Relaxed structures from a DFT study of Cu substituting for Si at the coincidence interface of Si-terminated CoSi2(111) with N-terminated wurtzite AlN(000-1)

They can include metastable forms and reference structures, such as a clean host or a free molecule. Learned potentials proposed many of the starting structures, and made any amorphous part.

A slab (Al52Co36CuN52Si71, net moment 8 μB), relaxed in r2SCAN with the first 53 atoms held:
212
Lattice="11.2757 0 0 -5.6379 9.765 0 0 0 33.66" pbc="T T F"
N 0.176 6.709 13.651
N 9.715 0.719 13.846
N 4.488 2.232 13.799
N 7.559 2.936 13.782
N -0.649 3.712 13.794
N 2.351 4.533 13.793
N 5.415 5.24 13.789
N -2.798 5.924 13.778
N 3.19 7.514 13.79
N 6.253 8.213 13.85
N -2.012 8.928 13.806
N 0.988 9.7 13.783
N 1.488 1.466 13.862
Al 6.229 1.706 14.346
Al 3.259 0.918 14.441
Al 9.303 2.517 14.44
Al 4.09 4 14.354
Al 7.144 4.7 14.353
Al -1.04 5.482 14.376
Al 1.856 6.281 14.371
Al 4.889 6.96 14.434
Al -0.272 8.388 14.364
Al 1.117 3.248 14.46
Al -3.301 7.631 14.463
Al 2.716 9.279 14.459
Al 0.179 0.21 14.569
Si 2.111 7.807 16.637
Si -1.71 7.852 16.642
Si 2.057 1.276 16.737
Si 9.616 1.294 16.721
Si 0.177 4.501 16.654
Si 5.817 7.832 16.716
Si 5.848 1.311 16.752
Si 3.943 4.515 16.758
Si 7.682 4.557 16.756
Co 0.189 6.721 16.759
Co 0.189 0.208 17.189
Co 3.943 0.233 17.203
Co 7.775 0.165 17.151
Co -1.701 3.445 17.211
Co 1.996 3.418 17.222
Co 3.966 6.725 17.178
Co -3.564 6.808 17.154
Co 5.824 3.458 17.36
Si -1.681 5.663 17.95
Si 2.048 5.628 17.963
Si 0.211 8.884 17.974
Si 7.712 2.344 18.084
Si 0.158 2.354 18.128
Si 3.924 2.384 18.12
Si 5.842 5.656 18.052
Si -3.567 8.929 18.094
Si 3.972 8.88 18.094
N 3.216 0.968 6.536
N 9.28 2.467 6.5
N -1.122 5.465 6.548
N 4.951 6.968 6.5
N -0.26 8.471 6.539
N 0.176 0.207 6.617
N 6.244 1.714 6.627
N 1.04 3.209 6.616
N 4.081 3.968 6.551
N 7.111 4.72 6.625
N 1.909 6.225 6.621
N -3.291 7.731 6.614
N 2.782 9.23 6.613
Al 9.705 0.783 6.947
Al 4.462 2.233 6.928
Al -0.749 3.72 6.897
Al 5.327 5.244 6.913
Al 0.121 6.738 6.909
Al 3.281 7.458 6.939
Al 6.201 8.174 6.949
Al -1.95 9.019 6.909
Al 1.002 9.682 6.95
Al 1.533 1.44 6.964
Al 7.609 2.947 6.953
Al 2.391 4.451 6.958
Al -2.806 5.96 6.951
N 9.731 0.691 8.894
N 1.466 1.464 8.903
N 4.523 2.202 8.908
N 7.544 2.968 8.904
N -0.668 3.696 8.882
N 2.34 4.465 8.897
N 5.394 5.22 8.902
N -2.875 5.973 8.891
N 0.197 6.716 8.889
N 3.206 7.483 8.887
N 6.259 8.24 8.896
N -2.011 8.961 8.887
N 1.062 9.745 8.892
Al -1.113 5.454 9.343
Al -0.262 8.475 9.348
Al 0.181 0.21 9.448
Al 3.212 0.951 9.394
Al 6.247 1.719 9.431
Al 9.299 2.458 9.382
Al 1.045 3.213 9.432
Al 4.093 3.964 9.385
Al 7.111 4.718 9.427
Al 1.918 6.223 9.403
Al 4.954 6.976 9.385
Al -3.296 7.723 9.428
Al 2.784 9.23 9.427
N 3.203 0.952 11.349
N 9.299 2.456 11.333
N 4.084 3.975 11.34
N -1.12 5.448 11.282
N 1.931 6.229 11.313
N 4.948 6.987 11.337
N -0.27 8.48 11.29
N 2.777 9.241 11.349
N 0.181 0.21 11.376
N 6.243 1.711 11.357
N 1.065 3.21 11.357
N 7.126 4.71 11.351
N -3.302 7.707 11.354
Al 0.175 6.718 11.763
Al 9.723 0.715 11.907
Al 1.482 1.459 11.917
Al 4.498 2.216 11.862
Al 7.564 2.951 11.86
Al -0.674 3.714 11.854
Al 2.351 4.488 11.864
Al 5.39 5.232 11.855
Al -2.832 5.955 11.854
Al 3.211 7.489 11.862
Al 6.249 8.222 11.91
Al -1.998 8.958 11.861
Al 1.026 9.711 11.857
Si 7.716 0.201 19.547
Si -3.57 6.743 19.539
Si 0.191 6.722 19.489
Si 3.953 6.72 19.545
Si 0.192 0.209 19.576
Si 3.941 0.22 19.564
Si -1.69 3.454 19.564
Si 2.055 3.452 19.575
Si 5.819 3.461 19.632
Co 2.048 5.648 20.237
Co -1.668 5.651 20.222
Co 0.19 8.866 20.239
Co 7.715 2.362 20.338
Co 5.832 5.653 20.32
Co -3.567 8.903 20.35
Co 3.948 8.886 20.339
Co 0.19 2.369 20.37
Co 3.927 2.371 20.371
Si 5.825 1.271 21.077
Si 9.587 1.286 21.107
Si 0.188 4.557 21.079
Si 3.933 4.566 21.069
Si 7.727 4.56 21.051
Si -1.684 7.803 21.079
Si 2.064 7.8 21.079
Si 5.832 7.809 21.096
Si 2.066 1.293 21.168
Si 7.714 2.377 22.634
Si -1.679 5.639 22.559
Si 2.068 5.64 22.579
Si 5.835 5.639 22.622
Si -3.559 8.888 22.648
Si 0.196 8.881 22.581
Si 3.954 8.888 22.648
Si 0.192 2.382 22.661
Si 3.952 2.379 22.656
Co 7.724 4.556 23.346
Co 5.84 1.281 23.374
Co 9.582 1.295 23.405
Co 0.187 4.568 23.369
Co 3.95 4.566 23.367
Co -1.674 7.789 23.37
Co 2.067 7.801 23.371
Co 5.834 7.798 23.395
Co 2.072 1.294 23.456
Si -1.685 3.476 24.135
Si 5.837 3.468 24.119
Si -3.555 6.713 24.136
Si 0.174 0.196 24.168
Si 3.976 0.186 24.156
Si 7.706 0.195 24.16
Si 2.068 3.5 24.153
Si 0.199 6.723 24.162
Si 3.942 6.725 24.153
Si 7.717 4.551 25.645
Si 5.85 1.284 25.676
Si 9.576 1.289 25.701
Si 0.19 4.568 25.673
Si 3.957 4.567 25.67
Si -1.668 7.787 25.673
Si 2.073 7.8 25.665
Si 5.826 7.791 25.694
Cu 2.075 1.292 25.809
Co 3.987 0.188 26.444
Co -1.694 3.472 26.425
Co 2.077 3.501 26.441
Co 5.846 3.469 26.408
Co -3.56 6.704 26.426
Co 3.95 6.721 26.447
Co 0.166 0.189 26.455
Co 7.712 0.199 26.453
Co 0.205 6.722 26.46
Si 0.164 2.405 27.067
Si 3.991 2.399 27.052
Si 7.709 2.382 27.065
Si -1.681 5.635 27.082
Si 2.076 5.629 27.101
Si 5.835 5.626 27.064
Si -3.556 8.845 27.07
Si 0.191 8.888 27.103
Si 3.954 8.886 27.099

A slab (Al52Co36CuN52Si71, net moment 8 μB), relaxed in r2SCAN with the first 53 atoms held:
212
Lattice="11.2757 0 0 -5.6379 9.765 0 0 0 33.66" pbc="T T F"
N 0.176 6.709 13.651
N 9.715 0.719 13.846
N 4.488 2.232 13.799
N 7.559 2.936 13.782
N -0.649 3.712 13.794
N 2.351 4.533 13.793
N 5.415 5.24 13.789
N -2.798 5.924 13.778
N 3.19 7.514 13.79
N 6.253 8.213 13.85
N -2.012 8.928 13.806
N 0.988 9.7 13.783
N 1.488 1.466 13.862
Al 6.229 1.706 14.346
Al 3.259 0.918 14.441
Al 9.303 2.517 14.44
Al 4.09 4 14.354
Al 7.144 4.7 14.353
Al -1.04 5.482 14.376
Al 1.856 6.281 14.371
Al 4.889 6.96 14.434
Al -0.272 8.388 14.364
Al 1.117 3.248 14.46
Al -3.301 7.631 14.463
Al 2.716 9.279 14.459
Al 0.179 0.21 14.569
Si 2.111 7.807 16.637
Si -1.71 7.852 16.642
Si 2.057 1.276 16.737
Si 9.616 1.294 16.721
Si 0.177 4.501 16.654
Si 5.817 7.832 16.716
Si 5.848 1.311 16.752
Si 3.943 4.515 16.758
Si 7.682 4.557 16.756
Co 0.189 6.721 16.759
Co 0.189 0.208 17.189
Co 3.943 0.233 17.203
Co 7.775 0.165 17.151
Co -1.701 3.445 17.211
Co 1.996 3.418 17.222
Co 3.966 6.725 17.178
Co -3.564 6.808 17.154
Co 5.824 3.458 17.36
Si -1.681 5.663 17.95
Si 2.048 5.628 17.963
Si 0.211 8.884 17.974
Si 7.712 2.344 18.084
Si 0.158 2.354 18.128
Si 3.924 2.384 18.12
Si 5.842 5.656 18.052
Si -3.567 8.929 18.094
Si 3.972 8.88 18.094
N 3.216 0.968 6.537
N 9.28 2.467 6.501
N -1.122 5.465 6.547
N 4.951 6.968 6.501
N -0.26 8.471 6.54
N 0.176 0.207 6.617
N 6.244 1.714 6.627
N 1.04 3.209 6.616
N 4.081 3.968 6.55
N 7.111 4.72 6.625
N 1.91 6.225 6.622
N -3.29 7.731 6.614
N 2.782 9.23 6.614
Al 9.705 0.783 6.947
Al 4.462 2.233 6.927
Al -0.749 3.721 6.897
Al 5.327 5.244 6.912
Al 0.121 6.737 6.909
Al 3.281 7.458 6.939
Al 6.202 8.173 6.949
Al -1.95 9.019 6.909
Al 1.532 1.44 6.964
Al 7.609 2.947 6.953
Al 2.391 4.451 6.957
Al -2.806 5.96 6.95
Al 1.001 9.681 6.95
N 9.731 0.691 8.894
N 1.466 1.464 8.904
N 4.523 2.202 8.908
N 7.544 2.968 8.904
N -0.668 3.696 8.882
N 2.339 4.465 8.897
N 5.394 5.22 8.902
N -2.875 5.972 8.891
N 0.197 6.716 8.889
N 3.206 7.483 8.887
N 6.259 8.24 8.896
N -2.011 8.961 8.888
N 1.062 9.745 8.892
Al -1.113 5.453 9.343
Al -0.262 8.475 9.348
Al 0.181 0.21 9.448
Al 3.212 0.951 9.394
Al 6.247 1.719 9.431
Al 9.299 2.458 9.382
Al 1.045 3.213 9.432
Al 4.093 3.964 9.385
Al 7.111 4.718 9.427
Al 1.917 6.223 9.403
Al 4.954 6.976 9.384
Al -3.296 7.723 9.428
Al 2.784 9.23 9.428
N 3.204 0.952 11.349
N 9.299 2.456 11.333
N 4.084 3.975 11.339
N -1.12 5.448 11.282
N 1.931 6.23 11.313
N 4.948 6.987 11.337
N -0.27 8.48 11.29
N 2.778 9.241 11.349
N 0.181 0.21 11.376
N 6.243 1.711 11.357
N 1.065 3.21 11.358
N 7.126 4.71 11.352
N -3.302 7.707 11.354
Al 0.175 6.718 11.764
Al 9.723 0.715 11.907
Al 1.483 1.459 11.916
Al 4.498 2.216 11.862
Al 7.564 2.951 11.859
Al -0.674 3.714 11.854
Al 2.351 4.488 11.864
Al 5.39 5.232 11.856
Al -2.832 5.955 11.854
Al 3.211 7.489 11.862
Al 6.249 8.222 11.91
Al -1.998 8.958 11.861
Al 1.026 9.711 11.857
Si 7.716 0.202 19.55
Si -3.57 6.734 19.54
Si 0.19 6.722 19.49
Si 3.954 6.721 19.546
Si 0.187 0.21 19.578
Si 3.945 0.219 19.565
Si -1.697 3.456 19.563
Si 2.054 3.458 19.567
Si 5.825 3.462 19.633
Co -1.666 5.648 20.233
Co 2.049 5.651 20.234
Co 0.192 8.866 20.242
Co 7.715 2.362 20.347
Co 5.83 5.649 20.33
Co -3.568 8.896 20.343
Co 3.947 8.887 20.341
Co 0.182 2.378 20.36
Co 3.932 2.377 20.36
Si 2.063 1.29 21.112
Si 5.823 1.274 21.091
Si 9.588 1.288 21.119
Si 0.187 4.561 21.071
Si 3.935 4.569 21.066
Si 7.727 4.561 21.066
Si -1.685 7.801 21.082
Si 2.065 7.799 21.092
Si 5.83 7.805 21.1
Si 7.715 2.374 22.648
Si -1.678 5.638 22.579
Si 5.828 5.632 22.636
Si 2.068 5.652 22.573
Si 0.195 8.879 22.583
Si 3.955 8.884 22.648
Si 0.184 2.371 22.657
Si 3.966 2.366 22.651
Si -3.56 8.892 22.651
Co 2.075 1.263 23.417
Co 5.843 1.271 23.391
Co 9.582 1.282 23.418
Co 0.173 4.577 23.37
Co 3.964 4.57 23.374
Co 7.722 4.559 23.364
Co -1.682 7.796 23.374
Co 2.068 7.808 23.385
Co 5.838 7.798 23.398
Cu 2.064 3.47 24.144
Si 5.845 3.46 24.14
Si 0.186 0.194 24.172
Si 3.966 0.187 24.164
Si 7.708 0.196 24.19
Si -1.691 3.468 24.15
Si -3.555 6.718 24.163
Si 0.19 6.733 24.16
Si 3.95 6.732 24.159
Si 2.078 1.273 25.727
Si 5.849 1.277 25.692
Si 9.582 1.28 25.713
Si 7.719 4.546 25.672
Si 0.185 4.555 25.697
Si 3.965 4.552 25.694
Si -1.677 7.799 25.68
Si 2.073 7.811 25.685
Si 5.836 7.799 25.701
Co -1.683 3.455 26.441
Co 5.838 3.454 26.43
Co 3.949 6.718 26.45
Co 0.191 0.205 26.461
Co 3.966 0.206 26.456
Co 7.714 0.201 26.493
Co 2.077 3.463 26.452
Co -3.558 6.713 26.457
Co 0.203 6.718 26.455
Si 0.192 2.378 27.096
Si 3.964 2.377 27.087
Si 7.71 2.384 27.109
Si -1.68 5.627 27.094
Si 2.076 5.635 27.096
Si 5.833 5.623 27.079
Si -3.557 8.881 27.095
Si 0.193 8.878 27.13
Si 3.956 8.877 27.125

A slab (Al52Co36CuN52Si71, net moment 8 μB), relaxed in r2SCAN with the first 53 atoms held:
212
Lattice="11.2757 0 0 -5.6379 9.765 0 0 0 33.66" pbc="T T F"
N 0.176 6.709 13.651
N 9.715 0.719 13.846
N 4.488 2.232 13.799
N 7.559 2.936 13.782
N -0.649 3.712 13.794
N 2.351 4.533 13.793
N 5.415 5.24 13.789
N -2.798 5.924 13.778
N 3.19 7.514 13.79
N 6.253 8.213 13.85
N -2.012 8.928 13.806
N 0.988 9.7 13.783
N 1.488 1.466 13.862
Al 6.229 1.706 14.346
Al 3.259 0.918 14.441
Al 9.303 2.517 14.44
Al 4.09 4 14.354
Al 7.144 4.7 14.353
Al -1.04 5.482 14.376
Al 1.856 6.281 14.371
Al 4.889 6.96 14.434
Al -0.272 8.388 14.364
Al 1.117 3.248 14.46
Al -3.301 7.631 14.463
Al 2.716 9.279 14.459
Al 0.179 0.21 14.569
Si 2.111 7.807 16.637
Si -1.71 7.852 16.642
Si 2.057 1.276 16.737
Si 9.616 1.294 16.721
Si 0.177 4.501 16.654
Si 5.817 7.832 16.716
Si 5.848 1.311 16.752
Si 3.943 4.515 16.758
Si 7.682 4.557 16.756
Co 0.189 6.721 16.759
Co 0.189 0.208 17.189
Co 3.943 0.233 17.203
Co 7.775 0.165 17.151
Co -1.701 3.445 17.211
Co 1.996 3.418 17.222
Co 3.966 6.725 17.178
Co -3.564 6.808 17.154
Co 5.824 3.458 17.36
Si -1.681 5.663 17.95
Si 2.048 5.628 17.963
Si 0.211 8.884 17.974
Si 7.712 2.344 18.084
Si 0.158 2.354 18.128
Si 3.924 2.384 18.12
Si 5.842 5.656 18.052
Si -3.567 8.929 18.094
Si 3.972 8.88 18.094
N 3.216 0.968 6.537
N 9.28 2.467 6.501
N -1.122 5.465 6.548
N 4.951 6.968 6.501
N -0.26 8.471 6.539
N 0.176 0.207 6.617
N 6.244 1.714 6.627
N 1.04 3.209 6.616
N 4.081 3.968 6.55
N 7.111 4.72 6.626
N 1.91 6.225 6.622
N -3.29 7.731 6.614
N 2.782 9.23 6.614
Al 9.705 0.783 6.947
Al 4.462 2.233 6.928
Al -0.749 3.721 6.897
Al 5.327 5.244 6.912
Al 0.121 6.737 6.909
Al 3.281 7.458 6.94
Al 6.202 8.173 6.949
Al -1.95 9.019 6.909
Al 1.001 9.681 6.95
Al 1.532 1.44 6.965
Al 7.609 2.947 6.953
Al 2.391 4.451 6.957
Al -2.806 5.96 6.951
N 9.731 0.691 8.894
N 1.466 1.464 8.904
N 4.523 2.202 8.908
N 7.544 2.968 8.904
N -0.668 3.696 8.882
N 2.34 4.465 8.897
N 5.394 5.22 8.902
N -2.875 5.972 8.891
N 0.197 6.716 8.889
N 3.206 7.483 8.887
N 6.259 8.24 8.896
N -2.011 8.961 8.888
N 1.062 9.745 8.892
Al -1.113 5.454 9.343
Al -0.262 8.475 9.348
Al 0.181 0.21 9.448
Al 3.212 0.951 9.394
Al 6.247 1.719 9.431
Al 9.299 2.458 9.382
Al 1.045 3.213 9.432
Al 4.093 3.964 9.385
Al 7.111 4.718 9.427
Al 1.918 6.223 9.403
Al 4.954 6.976 9.384
Al -3.296 7.723 9.428
Al 2.784 9.229 9.428
N 3.204 0.952 11.349
N 9.299 2.456 11.333
N 4.084 3.975 11.34
N -1.12 5.448 11.282
N 1.931 6.23 11.313
N 4.948 6.987 11.337
N -0.27 8.48 11.29
N 2.777 9.241 11.349
N 0.181 0.21 11.377
N 6.243 1.71 11.357
N 1.065 3.21 11.358
N 7.126 4.71 11.352
N -3.302 7.707 11.354
Al 0.175 6.718 11.764
Al 9.723 0.715 11.907
Al 1.483 1.459 11.916
Al 4.498 2.216 11.862
Al 7.564 2.951 11.859
Al -0.674 3.714 11.854
Al 2.351 4.488 11.864
Al 5.39 5.232 11.856
Al -2.831 5.955 11.854
Al 3.211 7.489 11.862
Al 6.249 8.222 11.91
Al -1.998 8.958 11.861
Al 1.026 9.711 11.857
Si 7.716 0.201 19.545
Si -3.569 6.734 19.538
Si 0.19 6.72 19.488
Si 3.953 6.72 19.544
Si 0.187 0.206 19.578
Si 3.945 0.217 19.563
Si -1.698 3.457 19.564
Si 2.055 3.457 19.577
Si 5.826 3.464 19.631
Co -1.669 5.65 20.23
Co 2.049 5.651 20.24
Co 0.192 8.865 20.239
Co 7.713 2.363 20.343
Co 5.834 5.651 20.325
Co -3.566 8.891 20.342
Co 3.946 8.883 20.34
Co 0.181 2.373 20.358
Co 3.937 2.375 20.365
Si 2.064 1.292 21.108
Si 5.828 1.272 21.078
Si 9.585 1.287 21.104
Si 0.188 4.556 21.074
Si 3.938 4.568 21.069
Si 7.725 4.559 21.063
Si -1.684 7.801 21.076
Si 2.066 7.799 21.079
Si 5.831 7.803 21.096
Si 7.715 2.377 22.641
Si -1.681 5.637 22.571
Si 2.068 5.636 22.578
Si 5.834 5.638 22.629
Si -3.564 8.889 22.645
Si 0.195 8.881 22.569
Si 3.954 8.887 22.645
Si 0.193 2.377 22.654
Si 3.949 2.378 22.655
Co 2.07 1.293 23.406
Co 5.832 1.276 23.38
Co 9.591 1.291 23.403
Co 0.193 4.556 23.366
Co 3.941 4.557 23.37
Co 7.725 4.554 23.363
Co -1.675 7.8 23.374
Co 2.063 7.8 23.378
Co 5.833 7.806 23.398
Si 3.953 0.202 24.127
Si 7.711 0.201 24.125
Si -1.68 3.469 24.145
Si 2.067 3.472 24.149
Si 5.834 3.466 24.13
Si -3.556 6.719 24.146
Si 0.194 6.711 24.114
Si 3.946 6.72 24.146
Si 0.193 0.208 24.163
Si 2.083 1.289 25.701
Si 5.834 1.308 25.69
Si 9.587 1.288 25.699
Si 0.196 4.56 25.67
Si 3.951 4.552 25.674
Si 7.717 4.551 25.669
Si -1.698 7.795 25.685
Si 2.092 7.793 25.688
Si 5.835 7.806 25.698
Co 0.197 0.219 26.449
Co 3.951 0.211 26.398
Co 7.72 0.211 26.396
Co -1.673 3.461 26.433
Co 2.066 3.462 26.436
Co 5.835 3.481 26.419
Co -3.573 6.711 26.436
Co 0.196 6.713 26.385
Co 3.968 6.711 26.436
Si 0.196 2.385 27.091
Si 3.948 2.396 27.056
Si 7.722 2.396 27.055
Si -1.688 5.617 27.064
Si 2.08 5.618 27.065
Si 5.837 5.629 27.095
Si -3.574 8.89 27.074
Si 3.97 8.89 27.072
Cu 0.197 8.885 27.167

A slab (Al52Co36CuN52Si71, net moment 6.9 μB), relaxed in r2SCAN with the first 53 atoms held:
212
Lattice="11.2757 0 0 -5.6379 9.765 0 0 0 33.66" pbc="T T F"
N 0.176 6.709 13.651
N 9.715 0.719 13.846
N 4.488 2.232 13.799
N 7.559 2.936 13.782
N -0.649 3.712 13.794
N 2.351 4.533 13.793
N 5.415 5.24 13.789
N -2.798 5.924 13.778
N 3.19 7.514 13.79
N 6.253 8.213 13.85
N -2.012 8.928 13.806
N 0.988 9.7 13.783
N 1.488 1.466 13.862
Al 6.229 1.706 14.346
Al 3.259 0.918 14.441
Al 9.303 2.517 14.44
Al 4.09 4 14.354
Al 7.144 4.7 14.353
Al -1.04 5.482 14.376
Al 1.856 6.281 14.371
Al 4.889 6.96 14.434
Al -0.272 8.388 14.364
Al 1.117 3.248 14.46
Al -3.301 7.631 14.463
Al 2.716 9.279 14.459
Al 0.179 0.21 14.569
Si 2.111 7.807 16.637
Si -1.71 7.852 16.642
Si 2.057 1.276 16.737
Si 9.616 1.294 16.721
Si 0.177 4.501 16.654
Si 5.817 7.832 16.716
Si 5.848 1.311 16.752
Si 3.943 4.515 16.758
Si 7.682 4.557 16.756
Co 0.189 6.721 16.759
Co 0.189 0.208 17.189
Co 3.943 0.233 17.203
Co 7.775 0.165 17.151
Co -1.701 3.445 17.211
Co 1.996 3.418 17.222
Co 3.966 6.725 17.178
Co -3.564 6.808 17.154
Co 5.824 3.458 17.36
Si -1.681 5.663 17.95
Si 2.048 5.628 17.963
Si 0.211 8.884 17.974
Si 7.712 2.344 18.084
Si 0.158 2.354 18.128
Si 3.924 2.384 18.12
Si 5.842 5.656 18.052
Si -3.567 8.929 18.094
Si 3.972 8.88 18.094
Cu 2.777 9.254 4.64
N 2.781 9.23 6.45
N 3.215 0.968 6.526
N 9.277 2.461 6.492
N 4.082 3.969 6.541
N -1.122 5.463 6.538
N 4.947 6.974 6.494
N -0.253 8.473 6.536
N 0.17 0.206 6.62
N 6.247 1.709 6.63
N 1.04 3.211 6.615
N 7.109 4.721 6.626
N 1.912 6.231 6.624
N -3.288 7.732 6.615
Al 9.685 0.766 6.946
Al 4.461 2.232 6.925
Al -0.753 3.719 6.898
Al 5.323 5.248 6.913
Al 0.119 6.734 6.913
Al 3.275 7.485 6.939
Al -1.946 9.023 6.91
Al 1.532 1.439 6.964
Al 7.609 2.948 6.958
Al 2.394 4.454 6.958
Al -2.803 5.959 6.952
Al 6.202 8.173 6.955
Al 1.028 9.674 6.951
N 9.726 0.69 8.888
N 1.465 1.464 8.903
N 4.524 2.202 8.906
N 7.545 2.968 8.906
N -0.669 3.695 8.881
N 2.34 4.466 8.896
N 5.393 5.222 8.901
N -2.875 5.973 8.892
N 0.197 6.717 8.89
N 3.208 7.488 8.882
N 6.259 8.24 8.898
N -2.009 8.962 8.887
N 1.066 9.741 8.888
Al -1.113 5.453 9.343
Al 0.176 0.212 9.445
Al 3.211 0.951 9.394
Al 6.247 1.713 9.428
Al 9.3 2.454 9.383
Al 1.045 3.213 9.43
Al 4.093 3.964 9.384
Al 7.11 4.719 9.426
Al 1.922 6.227 9.401
Al 4.95 6.977 9.386
Al -3.295 7.724 9.428
Al -0.258 8.478 9.351
Al 2.784 9.229 9.433
N 3.204 0.952 11.349
N 9.299 2.456 11.334
N 4.084 3.975 11.339
N -1.12 5.448 11.282
N 1.932 6.23 11.312
N 4.948 6.987 11.338
N -0.27 8.48 11.292
N 0.18 0.211 11.376
N 6.243 1.71 11.357
N 1.065 3.21 11.357
N 7.126 4.71 11.351
N -3.302 7.708 11.354
N 2.777 9.241 11.352
Al 0.175 6.718 11.763
Al 9.723 0.715 11.907
Al 1.482 1.459 11.915
Al 4.499 2.216 11.861
Al 7.563 2.951 11.858
Al -0.674 3.714 11.854
Al 2.351 4.488 11.863
Al 5.39 5.232 11.856
Al -2.832 5.955 11.854
Al 3.212 7.488 11.862
Al 6.249 8.222 11.909
Al -1.998 8.958 11.861
Al 1.025 9.711 11.857
Si 7.718 0.202 19.546
Si -3.569 6.734 19.539
Si 0.19 6.718 19.489
Si 3.954 6.72 19.545
Si 0.188 0.208 19.58
Si 3.944 0.217 19.564
Si -1.696 3.457 19.566
Si 2.053 3.456 19.578
Si 5.826 3.465 19.631
Co -1.669 5.648 20.231
Co 2.049 5.648 20.24
Co 0.192 8.864 20.229
Co 7.715 2.364 20.344
Co 5.833 5.652 20.323
Co -3.568 8.893 20.342
Co 3.948 8.885 20.34
Co 0.181 2.374 20.366
Co 3.935 2.376 20.365
Si 2.064 1.292 21.117
Si 5.829 1.269 21.072
Si 9.586 1.287 21.114
Si 0.187 4.556 21.086
Si 3.939 4.568 21.074
Si 7.724 4.56 21.07
Si -1.682 7.801 21.074
Si 2.064 7.8 21.077
Si 5.831 7.803 21.103
Si 7.714 2.381 22.643
Si -1.682 5.641 22.572
Si 2.07 5.639 22.579
Si 5.834 5.639 22.623
Si -3.565 8.889 22.646
Si 0.195 8.882 22.557
Si 3.956 8.886 22.645
Si 0.193 2.382 22.669
Si 3.949 2.382 22.656
Co 2.081 1.289 23.421
Co 5.832 1.28 23.366
Co 9.58 1.287 23.418
Co 0.193 4.574 23.384
Co 3.945 4.562 23.378
Co 7.722 4.559 23.372
Co -1.677 7.801 23.363
Co 2.066 7.802 23.366
Co 5.834 7.802 23.407
Si -1.68 3.473 24.145
Si 2.067 3.476 24.147
Si 5.834 3.46 24.133
Si 0.195 6.732 24.15
Si 0.193 0.208 24.162
Si 3.966 0.195 24.152
Si 7.697 0.195 24.151
Si -3.548 6.724 24.153
Si 3.939 6.726 24.152
Si 2.118 1.268 25.717
Si 5.833 1.301 25.658
Si 9.55 1.268 25.716
Si 0.196 4.602 25.689
Si 3.949 4.554 25.683
Si 7.719 4.553 25.678
Si -1.687 7.8 25.654
Si 2.079 7.799 25.656
Si 5.835 7.807 25.706
Co 0.196 0.223 26.442
Co 4.012 0.176 26.431
Co 7.656 0.176 26.431
Co -1.672 3.458 26.427
Co 2.064 3.459 26.429
Co 5.835 3.472 26.424
Co -3.561 6.718 26.447
Co 3.955 6.719 26.447
Co 0.196 6.783 26.432
Si 3.941 2.394 27.049
Si 7.728 2.394 27.05
Si 0.196 2.386 27.063
Si -1.682 5.608 27.064
Si 2.073 5.609 27.063
Si 5.836 5.632 27.096
Si -3.578 8.9 27.067
Si 3.971 8.899 27.066
